Computed values

r²SCAN+rVV10 gives the reaction O-Zr(NMe2)3* + H → O-Zr(NMe2)2* + HNMe2 (ligand's removal by a hydrogen atom; following O-H* + Zr(NMe2)4 → O-Zr(NMe2)3* + HNMe2; the grafted Zr is bonded to one O and one OH of the surface) on α-cristobalite SiO2(101) with 4.9 single silanols per nm² (1.63 nm² cell) (remark: not checked against measurements; other bonds change too) an E_rxn (separated products vs. separated reactants) of -0.98 eV, a reaction energy from separated reactants to adsorbed products, before desorption of -1.59 eV and a desorption energy E_des (gaseous product) of 0.62 eV.
r2SCAN meta-GGA predicts that Zn and Zr co-doped wurtzite AlN (8.33% and 8.33% of cation sites, respectively) ((0001) layer biaxially strained by +1%, one Al₄₀Zn₄Zr₄N₄₈ quasirandom cell, no configurational averaging) (remark: not checked against measurements) has a longitudinal acoustic velocity along c (open circuit) of 9.43 km/s.